Relaxed structures from a DFT study of N on Te's site at the Cd core of the 30° Shockley partial in CdTe (F-43m)

They can include metastable forms and reference structures, such as a clean host or a free molecule. Learned potentials proposed many of the starting structures, and made any amorphous part.

The defect in the dipole's cell (Cd288NTe287, net moment 1 μB), relaxed in r2SCAN:
576
Lattice="24.8616 -22.7179 1.0841 23.4425 22.7179 -1.3517 0 0 18.5481" pbc="T T T"
Cd 33.186 11.839 -0.669
Te 30.518 10.874 -0.552
Cd 17.075 11.823 -0.563
Te 17.094 14.686 -0.577
Te 19.804 7.068 -0.491
Te 27.885 7.083 -0.459
Cd 22.486 8.005 -0.45
Cd 30.547 8.045 -0.539
Te 22.473 10.849 -0.484
Cd 25.151 11.8 -0.486
Te 25.17 14.641 -0.452
Cd 19.8 15.571 -0.468
Cd 27.847 15.605 -0.498
Cd 27.962 4.25 -0.371
Te 19.877 18.418 -0.376
Te 27.895 18.442 -0.405
Cd 22.566 19.386 -0.36
Cd 25.525 0.465 -0.15
Te 20.359 -4.258 0.116
Cd 31.128 -3.341 0.092
Te 36.627 -4.186 0.187
Te 17.769 -8.053 0.344
Cd 36.604 -7.055 0.319
Cd 15.032 -3.28 0.339
Cd 12.416 -7.117 0.608
Cd 39.337 -3.334 0.618
Te 9.737 -8.059 0.738
Te 12.393 -4.31 0.693
Te 39.621 -0.475 0.774
Cd 7.132 -3.301 0.867
Te 47.534 -0.485 0.858
Cd 44.86 0.475 0.894
Te 7.239 -0.462 1.022
Cd 4.59 0.501 1.108
Cd 39.977 4.284 1.217
Te 4.87 3.331 1.336
Cd 7.586 4.257 1.358
Te 7.652 7.107 1.446
Te 39.934 7.106 1.388
Cd 37.255 0.71 1.509
Te 13.123 3.195 1.625
Te 37.259 3.473 1.598
Cd 10.365 7.997 1.551
Cd 34.564 8.068 1.58
Te 34.541 10.891 1.629
Cd 13.065 11.811 1.639
Te 15.759 7.062 1.729
Cd 15.778 4.203 1.78
Cd 31.958 4.27 1.832
Te 31.908 7.095 1.77
Cd 18.438 8.012 1.815
Te 18.428 10.869 1.765
Te 26.5 10.863 1.832
Cd 21.118 11.79 1.831
Cd 29.173 11.822 1.772
Te 29.178 14.655 1.814
Te 21.256 3.305 1.931
Te 29.321 3.284 1.948
Te 23.853 7.079 1.875
Cd 26.526 8.025 1.858
Te 21.144 14.637 1.853
Cd 23.827 15.59 1.865
Cd 26.573 19.402 1.922
Cd 13.638 0.349 2.048
Cd 23.93 4.239 1.962
Te 23.889 18.434 1.956
Cd 29.559 0.457 2.134
Te 18.838 -0.486 2.2
Te 26.894 -0.49 2.171
Te 34.877 -0.513 2.178
Cd 21.49 0.475 2.151
Cd 24.372 -18.458 2.443
Te 24.387 -4.257 2.372
Te 32.502 -4.266 2.435
Cd 19.009 -3.312 2.435
Cd 27.062 -3.326 2.362
Te 21.686 -19.421 2.503
Te 24.464 -15.619 2.532
Cd 27.148 -14.665 2.505
Te 27.175 -11.821 2.524
Cd 29.862 -10.887 2.539
Te 21.787 -8.039 2.537
Te 29.853 -8.038 2.491
Cd 24.46 -7.095 2.477
Cd 32.542 -7.124 2.546
Cd 35.201 -3.375 2.475
Cd 19.164 -14.652 2.612
Te 35.243 -11.858 2.619
Cd 21.82 -10.873 2.565
Te 16.371 -4.3 2.62
Te 19.147 -11.826 2.665
Te 37.941 -8.039 2.654
Cd 16.425 -7.119 2.671
Cd 13.775 -10.883 2.849
Te 13.758 -8.067 2.909
Cd 40.637 -7.13 2.854
Te 40.681 -4.269 2.944
Cd 43.396 -3.368 3.026
Cd 11.116 -3.298 3.039
Cd 8.411 -7.099 3.066
Te 8.439 -4.273 3.167
Te 43.57 -0.52 3.231
Cd 40.947 0.497 3.17
Te 11.181 -0.482 3.268
Cd 8.563 0.54 3.334
Te 3.255 -0.472 3.419
Cd 0.586 0.474 3.455
Te 41.161 3.301 3.597
Te 8.946 3.346 3.683
Cd 38.609 8.066 3.719
Cd 11.711 4.208 3.865
Cd 35.869 4.391 3.917
Te 11.697 7.065 3.896
Te 35.91 7.19 3.915
Cd 14.395 7.98 4.046
Te 14.402 10.848 3.975
Cd 33.192 11.837 3.955
Te 17.212 3.297 4.135
Cd 30.552 8.043 4.091
Te 30.524 10.872 4.08
Cd 17.086 11.791 4.093
Te 17.11 14.648 4.102
Cd 27.843 15.61 4.138
Te 33.289 3.313 4.174
Cd 19.883 4.248 4.24
Te 19.807 7.093 4.152
Te 27.89 7.078 4.172
Cd 22.492 8.016 4.191
Te 22.471 10.86 4.154
Cd 25.151 11.808 4.152
Te 25.164 14.649 4.183
Cd 19.806 15.57 4.178
Te 27.894 18.447 4.231
Te 25.303 3.293 4.289
Cd 27.963 4.244 4.258
Te 19.864 18.418 4.269
Cd 22.558 19.376 4.284
Te 14.917 -0.51 4.533
Te 22.858 -0.48 4.479
Te 30.876 -0.511 4.492
Cd 17.542 0.49 4.538
Cd 25.522 0.462 4.473
Cd 33.494 0.507 4.477
Cd 28.39 -18.451 4.743
Te 28.425 -4.265 4.696
Cd 23.027 -3.313 4.685
Cd 31.109 -3.349 4.737
Te 25.695 -19.41 4.76
Cd 20.402 -18.458 4.839
Te 28.484 -15.607 4.822
Cd 25.83 -10.879 4.842
Te 25.808 -8.038 4.802
Cd 28.488 -7.109 4.803
Te 20.366 -4.264 4.754
Te 36.619 -4.202 4.848
Te 20.463 -15.623 4.932
Cd 23.14 -14.663 4.855
Cd 31.182 -14.675 4.855
Te 23.152 -11.825 4.884
Te 31.212 -11.823 4.862
Cd 33.911 -10.91 4.94
Te 33.916 -8.044 4.876
Cd 20.436 -7.095 4.858
Cd 15.032 -3.304 4.937
Cd 17.807 -10.884 4.992
Te 17.774 -8.059 4.985
Cd 36.6 -7.081 4.961
Te 15.132 -11.829 5.146
Cd 12.424 -7.122 5.246
Te 12.404 -4.307 5.337
Cd 39.327 -3.361 5.276
Te 9.743 -8.058 5.37
Cd 7.133 -3.298 5.498
Te 47.562 -0.496 5.512
Te 39.619 -0.492 5.568
Cd 44.902 0.465 5.572
Te 7.257 -0.459 5.658
Cd 12.477 0.346 5.751
Cd 4.597 0.495 5.752
Cd 39.95 4.342 5.95
Te 4.872 3.327 5.974
Cd 7.595 4.25 6.012
Te 39.932 7.151 6.043
Te 7.655 7.101 6.095
Cd 37.237 0.74 6.186
Te 13.028 3.185 6.179
Te 37.241 3.499 6.242
Cd 10.373 7.975 6.239
Cd 34.549 8.11 6.245
Te 34.541 10.924 6.273
Cd 13.059 11.815 6.282
Cd 15.743 4.102 6.426
Te 15.733 6.993 6.375
Te 31.904 7.108 6.411
Te 18.419 10.845 6.427
Cd 29.178 11.817 6.405
Te 29.178 14.649 6.445
Cd 31.937 4.285 6.484
Te 23.863 7.077 6.509
Cd 18.404 7.982 6.465
Cd 26.536 8.022 6.492
Te 26.505 10.859 6.464
Cd 21.107 11.78 6.473
Te 21.138 14.63 6.501
Cd 23.822 15.586 6.508
Te 21.271 3.305 6.571
Te 29.306 3.288 6.591
Cd 23.943 4.238 6.602
Te 23.883 18.43 6.599
Cd 26.568 19.398 6.56
Te 26.862 -0.494 6.814
Te 34.863 -0.505 6.818
Cd 21.524 0.475 6.797
Cd 29.516 0.461 6.796
Te 18.876 -0.484 6.856
Te 24.383 -4.258 7.013
Cd 27.058 -3.328 7.007
Cd 24.376 -18.458 7.088
Cd 27.147 -14.663 7.141
Te 29.852 -8.036 7.128
Cd 24.458 -7.095 7.12
Te 32.497 -4.262 7.073
Cd 35.195 -3.371 7.142
Cd 18.998 -3.317 7.062
Te 21.691 -19.425 7.159
Te 24.463 -15.618 7.169
Te 27.174 -11.819 7.161
Cd 21.823 -10.867 7.208
Cd 29.86 -10.885 7.176
Te 21.785 -8.035 7.179
Cd 32.541 -7.121 7.183
Cd 19.175 -14.64 7.265
Te 35.244 -11.872 7.272
Te 19.149 -11.817 7.308
Te 37.94 -8.036 7.3
Cd 16.426 -7.102 7.302
Te 16.359 -4.287 7.256
Cd 13.79 -10.891 7.481
Te 13.766 -8.071 7.547
Cd 40.636 -7.126 7.511
Te 40.673 -4.265 7.611
Cd 8.411 -7.108 7.701
Cd 43.391 -3.368 7.682
Cd 11.091 -3.27 7.657
Te 8.429 -4.282 7.801
Te 43.573 -0.521 7.894
Cd 8.637 0.45 7.987
Cd 40.946 0.482 7.988
Te 3.244 -0.474 8.058
Te 11.255 -0.518 8.073
Cd 0.575 0.473 8.122
Te 8.938 3.289 8.33
Te 41.161 3.3 8.274
Cd 38.609 8.07 8.392
Cd 11.709 4.061 8.527
Cd 35.854 4.408 8.574
Te 11.71 6.969 8.552
Te 35.906 7.205 8.561
Te 14.397 10.85 8.614
Cd 33.19 11.838 8.61
Cd 14.378 7.979 8.671
Cd 30.552 8.045 8.739
Te 30.522 10.874 8.721
Cd 17.075 11.819 8.739
Te 17.19 3.248 8.778
Te 33.278 3.321 8.813
Te 19.807 7.068 8.782
Te 27.89 7.08 8.815
Cd 22.489 8.004 8.821
Te 22.475 10.848 8.787
Cd 25.154 11.799 8.784
Te 25.172 14.639 8.814
Te 17.094 14.681 8.774
Cd 19.798 15.578 8.821
Cd 27.849 15.603 8.772
Te 25.308 3.293 8.934
Cd 19.856 4.218 8.867
Cd 27.967 4.246 8.912
Te 19.862 18.424 8.921
Te 27.896 18.44 8.863
Cd 22.553 19.386 8.927
Te 14.825 -0.57 8.994
Te 22.869 -0.479 9.133
Te 30.866 -0.51 9.133
Cd 25.532 0.464 9.136
Cd 33.479 0.516 9.124
Cd 17.431 0.403 9.154
Te 28.431 -4.263 9.336
Cd 23.022 -3.314 9.325
Te 25.691 -19.41 9.406
Cd 28.387 -18.449 9.376
Te 25.812 -8.037 9.441
Cd 28.494 -7.107 9.444
Te 20.359 -4.258 9.39
Cd 31.118 -3.348 9.386
Cd 20.403 -18.461 9.499
Te 28.479 -15.604 9.459
Cd 23.144 -14.664 9.497
Cd 31.172 -14.663 9.489
Te 23.155 -11.826 9.523
Te 31.212 -11.812 9.499
Cd 25.834 -10.878 9.483
Te 33.918 -8.023 9.513
Cd 20.434 -7.088 9.5
Te 36.625 -4.183 9.499
Te 20.467 -15.626 9.579
Cd 17.806 -10.877 9.635
Cd 33.907 -10.883 9.571
Te 17.771 -8.053 9.62
Cd 36.603 -7.055 9.602
Cd 15.036 -3.277 9.611
Te 15.133 -11.825 9.793
Cd 12.419 -7.116 9.878
Te 9.74 -8.059 10.011
Te 12.397 -4.31 9.963
Cd 39.338 -3.333 9.958
Cd 7.133 -3.301 10.136
Te 47.525 -0.486 10.171
Te 7.236 -0.462 10.292
Cd 44.842 0.457 10.272
Te 39.638 -0.495 10.372
Cd 4.59 0.504 10.376
Te 4.871 3.335 10.607
Cd 7.587 4.266 10.629
Cd 39.957 4.287 10.66
Te 7.657 7.116 10.722
Te 39.936 7.111 10.697
Cd 37.227 0.732 10.81
Cd 10.368 8.014 10.827
Te 13.125 3.196 10.898
Te 37.232 3.492 10.873
Cd 34.556 8.088 10.912
Te 34.54 10.907 10.92
Cd 13.069 11.848 10.921
Te 15.762 7.062 11.006
Cd 29.176 11.822 11.045
Cd 15.78 4.202 11.052
Cd 31.954 4.279 11.147
Te 23.857 7.077 11.147
Te 31.905 7.103 11.057
Cd 18.443 8.006 11.093
Cd 26.53 8.025 11.13
Te 18.438 10.861 11.053
Te 26.504 10.862 11.103
Cd 21.126 11.788 11.105
Te 21.155 14.633 11.128
Te 29.181 14.655 11.084
Cd 23.837 15.586 11.137
Te 21.26 3.304 11.204
Te 29.319 3.286 11.238
Cd 23.933 4.238 11.238
Te 23.9 18.427 11.225
Cd 26.581 19.401 11.193
Cd 13.64 0.348 11.31
Te 34.851 -0.503 11.446
Cd 21.496 0.475 11.429
Te 18.845 -0.487 11.478
Te 26.895 -0.487 11.465
Cd 29.562 0.46 11.469
Te 24.386 -4.256 11.649
Cd 27.059 -3.323 11.644
Cd 24.368 -18.459 11.735
Te 32.52 -4.251 11.716
Cd 19.01 -3.312 11.711
Te 21.683 -19.431 11.819
Te 24.464 -15.619 11.811
Cd 27.149 -14.663 11.784
Te 27.18 -11.818 11.801
Cd 21.821 -10.871 11.846
Cd 29.867 -10.879 11.819
Te 21.787 -8.038 11.815
Te 29.864 -8.03 11.769
Cd 24.459 -7.094 11.757
Cd 32.553 -7.107 11.832
Cd 35.227 -3.36 11.826
Cd 19.167 -14.651 11.913
Te 19.147 -11.825 11.946
Te 35.251 -11.838 11.896
Te 37.949 -7.998 11.941
Cd 16.425 -7.118 11.946
Te 16.373 -4.299 11.894
Cd 13.78 -10.884 12.119
Te 13.76 -8.067 12.181
Cd 40.624 -7.024 12.18
Cd 8.413 -7.099 12.338
Te 40.637 -4.161 12.345
Cd 11.118 -3.297 12.307
Cd 43.368 -3.333 12.315
Te 8.441 -4.272 12.437
Te 11.183 -0.48 12.533
Te 43.438 -0.492 12.57
Cd 8.567 0.545 12.599
Te 3.278 -0.473 12.696
Cd 0.615 0.477 12.738
Te 41.133 3.193 12.972
Te 8.95 3.351 12.952
Cd 38.596 8.079 13.014
Cd 40.71 0.312 13.109
Cd 11.714 4.217 13.134
Te 11.701 7.074 13.168
Te 35.919 7.151 13.212
Te 14.407 10.863 13.247
Cd 33.188 11.844 13.245
Cd 35.916 4.34 13.271
Cd 14.398 7.993 13.318
Te 17.213 3.296 13.408
Te 19.813 7.086 13.426
Cd 30.548 8.048 13.377
Te 22.479 10.856 13.427
Te 30.521 10.877 13.359
Cd 17.088 11.811 13.367
Cd 25.157 11.807 13.424
Te 17.122 14.669 13.375
Cd 19.82 15.582 13.448
Cd 27.851 15.609 13.411
Te 33.308 3.307 13.463
Cd 19.885 4.242 13.513
Cd 27.962 4.249 13.545
Te 27.886 7.082 13.451
Cd 22.496 8.014 13.463
Te 25.173 14.646 13.455
Te 19.879 18.421 13.532
Te 27.903 18.447 13.502
Te 25.302 3.295 13.568
Cd 22.569 19.368 13.553
Te 14.917 -0.51 13.8
Te 22.859 -0.479 13.76
Te 30.952 -0.489 13.793
Cd 17.541 0.49 13.81
Cd 25.521 0.465 13.762
Cd 33.604 0.507 13.831
Te 25.712 -19.406 14.038
Cd 28.403 -18.439 14.017
Te 20.366 -4.264 14.031
Te 28.437 -4.255 13.971
Cd 23.026 -3.312 13.962
Cd 31.12 -3.332 14.014
Te 28.498 -15.594 14.097
Cd 23.124 -14.678 14.133
Cd 31.196 -14.65 14.13
Te 31.238 -11.796 14.137
Cd 25.828 -10.88 14.117
Te 25.815 -8.036 14.077
Te 33.976 -7.982 14.147
Cd 20.436 -7.095 14.135
Cd 28.495 -7.1 14.078
Te 36.786 -4.04 14.122
Cd 20.353 -18.509 14.159
Te 20.454 -15.661 14.219
Te 23.151 -11.835 14.16
Cd 33.936 -10.854 14.214
Cd 36.652 -6.923 14.231
Cd 15.032 -3.303 14.21
Cd 17.804 -10.882 14.271
Te 17.773 -8.057 14.261
Te 15.127 -11.819 14.426
Cd 12.423 -7.12 14.516
Te 9.741 -8.052 14.649
Te 12.403 -4.305 14.608
Cd 39.468 -2.655 14.608
Cd 7.14 -3.296 14.769
Te 47.59 -0.507 14.782
Cd 44.926 0.419 14.82
Te 7.279 -0.457 14.932
N 39.639 -0.466 14.873
Cd 12.476 0.35 15.012
Cd 4.622 0.501 15.024
Te 4.886 3.333 15.246
Cd 37.761 0.448 15.317
Cd 7.606 4.259 15.283
Cd 39.946 4.366 15.274
Te 39.926 7.163 15.33
Te 13.028 3.187 15.448
Te 7.665 7.111 15.368
Te 37.321 3.272 15.482
Cd 10.38 7.993 15.509
Cd 34.557 8.091 15.529
Cd 13.067 11.851 15.546
Te 15.735 6.994 15.643
Te 34.54 10.908 15.552
Cd 15.742 4.103 15.695
Te 31.904 7.104 15.689
Cd 18.407 7.978 15.734
Te 18.428 10.839 15.688
Te 26.502 10.863 15.742
Cd 21.114 11.777 15.743
Cd 29.174 11.821 15.683
Te 29.177 14.654 15.723
Te 21.267 3.304 15.848
Cd 31.952 4.278 15.764
Te 23.859 7.079 15.786
Cd 26.531 8.026 15.768
Te 21.15 14.625 15.767
Cd 23.832 15.581 15.781
Cd 26.579 19.397 15.831
Te 29.315 3.289 15.869
Cd 23.938 4.241 15.877
Te 23.898 18.424 15.869
Te 18.869 -0.485 16.131
Te 26.884 -0.488 16.091
Te 35.147 -0.43 16.076
Cd 21.516 0.475 16.072
Cd 29.545 0.46 16.072
Te 24.388 -4.255 16.287
Te 32.534 -4.237 16.337
Cd 18.995 -3.318 16.337
Cd 27.062 -3.323 16.279
Cd 35.218 -3.299 16.344
Te 21.715 -19.458 16.438
Cd 24.379 -18.454 16.359
Te 24.468 -15.616 16.442
Cd 27.15 -14.656 16.413
Te 27.183 -11.812 16.433
Cd 29.869 -10.871 16.446
Te 29.873 -8.021 16.398
Cd 24.46 -7.093 16.392
Cd 32.564 -7.096 16.443
Cd 19.172 -14.644 16.541
Te 35.255 -11.852 16.541
Cd 21.823 -10.868 16.482
Te 21.787 -8.035 16.453
Te 16.356 -4.285 16.531
Te 19.15 -11.82 16.582
Te 37.947 -7.996 16.555
Cd 16.423 -7.1 16.577
Cd 40.797 0.221 16.63
Cd 40.621 -7.021 16.73
Cd 13.779 -10.881 16.755
Te 13.76 -8.063 16.821
Te 40.668 -4.151 16.792
Cd 43.406 -3.351 16.942
Cd 11.095 -3.273 16.931
Cd 8.409 -7.101 16.979
Te 8.43 -4.276 17.078
Te 43.505 -0.507 17.105
Te 3.27 -0.477 17.325
Te 11.266 -0.519 17.339
Cd 8.644 0.454 17.269
Cd 0.608 0.478 17.378
Te 41.163 3.105 17.479
Te 8.942 3.292 17.604
Cd 38.584 8.089 17.658
Cd 11.713 4.062 17.8
Cd 35.937 4.29 17.762
Te 11.712 6.97 17.821
Te 35.921 7.114 17.81
Cd 14.38 7.979 17.939
Te 14.398 10.851 17.872
Te 17.185 3.25 18.051
Te 33.316 3.301 18.074
Cd 19.851 4.218 18.142
Te 25.303 3.295 18.206
Te 14.814 -0.571 18.275
Cd 33.59 0.491 18.328
Te 22.864 -0.48 18.405
Te 30.944 -0.501 18.385
Cd 17.423 0.406 18.424
Cd 28.4 -18.446 18.648
Te 28.441 -4.258 18.604
Cd 23.022 -3.314 18.597
Te 25.708 -19.406 18.672
Cd 20.334 -18.506 18.731
Te 28.484 -15.602 18.73
Te 25.816 -8.038 18.711
Cd 28.498 -7.104 18.71
Te 20.458 -15.661 18.842
Cd 23.129 -14.679 18.766
Cd 31.176 -14.66 18.761
Te 23.153 -11.837 18.794
Te 31.214 -11.81 18.77
Cd 25.83 -10.881 18.752
Cd 33.909 -10.882 18.842
Te 33.92 -8.023 18.782
Cd 20.432 -7.089 18.772
Cd 17.802 -10.878 18.905
Te 15.123 -11.812 19.066
